formula, symmetry, case, method, remark, result
W3Mo2, C2/m, -1% biaxial strain in the (010) plane, EAM (force field), -, atomic volume 15.7 A^3/atom
antimony tritelluride, Pnma, "[001] axis strained by +2.4%, remaining dimensions unchanged", HSE06@PBE, -, calculated direct band gap 0.837 eV
antiferrodistortive strontium titanium oxide, -, -1% (001) biaxial strain, LDA, doubtful, harmonic mean of the directional hole effective masses 1.505 m₀
B2 osmium monosilicide, -, -, PBE, -, avg. Fermi velocity vF 8.692 10⁵ m/s